DFT results

At the harmonic transition-state theory on RPBE//rev-vdW-DF2 level, the reaction Sc(CH3C(O)CHC(CH2)O)(acac)* → Sc(acac)* + CH3C(O)CHC(CH2)O* on Al/Sc-terminated Al3Sc(111) (acac: acetylacetonate) shows a log10 k_fwd (s⁻¹) at 200 °C of -4.5, a log10 k_fwd (s⁻¹) at 300 °C of -1.5, a log10 k_fwd (s⁻¹) at 400 °C of 0.7 and a log10 of the reverse rate constant in s⁻¹ at 300 °C, per site at unit coverages of 0.3.
According to r²SCAN, wurtzite Al0.75Sc0.25N alloyed with B at 8.33% of the cation sites ((0001) film with εxx = εyy = -3% in the film plane, one Al32Sc12B4N48 SQS supercell, all dipoles reversed together via the layered hexagonal structure) (remark: not checked against measurements) has a ferroelectric switching barrier of 346.6 meV per formula unit and a reaction energy of polarization switching, E_final − E_initial, without dopant rearrangement of -3.5 meV per formula unit.
According to rev-vdW-DF2, HI on Mo/N-terminated β-Mo2N(001) (remark: this method missed its lab check) has a chemisorption or physisorption energy (negative if bound) of -0.82 eV.
At the HSE06 level, LaRhGe3 in I4mm (r2SCAN structure) shows a ballistic conductance per unit area across the (001) plane of 0.379 ×10¹⁵ S/m², a ballistic conductance per unit area across the (100) plane of 0.366 ×10¹⁵ S/m², a ballistic conductance per unit area across the (110) plane of 0.363 ×10¹⁵ S/m², a ballistic conductance per unit area across the (101) plane of 0.378 ×10¹⁵ S/m² and a ballistic conductance per unit area across the (111) plane of 0.370 ×10¹⁵ S/m².
According to one-shot HSE06 on r²SCAN+rVV10 orbitals and geometries, the 6-cation-layer α-Ga2O3(0001) slab (corundum, R-3c) in vacuum (Miller indices referred to a 5.0 × 5.0 × 13.4 Å cell, 2 H2O adsorbed per 22 Å² surface cell on each side) (remark: not checked against measurements; some molecules are loosely bound and turn easily; sensitive to the arrangement of H; the k-mesh can miss a band edge) has a mean ionization potential (IP) of the top and bottom surfaces of 8.13 eV, an electron affinity χ (two-surface average) of 3.26 eV and a calculated energy band gap (counting any surface states) of 4.9 eV.
According to HSE06 on r²SCAN geometries, an O atom (bonded to 1 In and 2 Ga; 3.64 Å from the defect) at an O vacancy holding two H (charge +2; as one H on metal and a hydroxyl; the missing O was bonded to 3 Zn; nearest metals Zn at 1.8 Å, Zn at 2.2 Å, Zn at 2.5 Å, Zn at 3.2 Å and In at 3.7 Å) in a-InGaZnO4 obtained at a quenching rate of 270 K ps⁻¹ (remark: such values missed their lab check; a learned potential made the glass) has a C_Q (e²qQ/h) of ¹⁷O of 4.65 MHz.
At the r²SCAN level, Pd-Si divacancy in PdSi in Pnma (remark: not checked against measurements; a lower path may exist) shows a migration volume along b of -5.0 Å^3, a ν0 (Vineyard), b-axis hop of 410 THz and a modulus of the imaginary phonon frequency at the saddle-point configuration, jump along [010] of 2.0 THz.
According to ωB97M-V/C-PCM//B3LYP-D4, Si–O scission (cluster: Si(CH3)2(OH)-OSiH3, model for: low-k OSG, etchant: HF, solvent: water) (3 added explicit waters, c(etchant) = 1 mol/L, along the associative path) (remark: this method missed its lab check) has a reactant-complex free energy at 25 °C, referenced to the free reactants of 24.1 kJ mol⁻¹, a first transition-state Gibbs energy referenced to infinitely separated reactants (silicon–fluorine bond formation and 3 hydrogen transfers, 25 °C) of 95.1 kJ mol⁻¹, a free energy of intermediate 1 (adduct) at 25 °C with respect to the separated reactants of 78.5 kJ mol⁻¹, a ΔG(IM2) relative to isolated reactants (adduct, T = 25 °C) of 84.3 kJ mol⁻¹ and a product-complex free energy at 25 °C, referenced to the free reactants of 11.4 kJ mol⁻¹.